Within LAK ΔSCF on r2SCAN geometries, a Ga atom (with a share of the trapped electrons; neighbours O at 1.87, 1.88 and 1.92 Å; nearest metal Ga at 2.57 Å; 1.5 Å from the defect) at an O vacancy (charge 0; the missing O was bonded to 2 Ga and 2 Zn; nearest metals Ga at 1.5 Å, Ga at 1.6 Å, Zn at 2.5 Å, Zn at 3.3 Å and Zn at 3.6 Å) in reduced-density amorphous InGaZnO4 (ρ = 5.24 g cm⁻³) (remark: not checked against measurements; a learned potential made the glass) is found to have a ΔE_B(Ga 2p) with respect to the pristine-film Ga average of -0.51 eV.
Within PBEsol ΔSCF on r2SCAN geometries, an oxygen vacancy neighboring sulfur substituting for oxygen (V_O–S_O) in monoclinic Ga2O3 (charge +2, on the O site with 4 Ga at 1.87 to 2.07 Å and the O site with 3 Ga at 1.84 to 1.94 Å, atom: Ga with 4 O at 1.84 to 2.16 Å and 1 S at 2.23 Å, 2.2 Å from the defect) (remark: such values missed their lab check, which had only other elements) is found to have a Ga 2p binding energy shift with respect to the corresponding site in the pristine bulk of 0.92 eV and a Ga 2p core-level shift with respect to the site-averaged pristine bulk value of 0.86 eV.